Calculated properties

Q: What does DFT-PBE give for cubic Hf4Co7Ge6 (Im-3m, cubic)?
A: The cell volume per atom is 14 A^3/atom.

Q: What does PBE+D3(BJ) give for ZrTiSn2S8 (P2/m)?
A: The cell volume per atom is 21 A^3/atom.

Q: What does PET-MAD-S 1.6+D3(BJ) (machine-learned potential) give for rock-salt BaO (Fm-3m, cubic) (at 1 GPa)?
A: The cell volume per atom is 21 A^3/atom.

Q: What does GFN1-xTB (tight binding) give for Ga3AlP4 (R3m) (+2.4% biaxial strain in the (0001) plane)?
A: The cell volume per atom is 23 A^3/atom.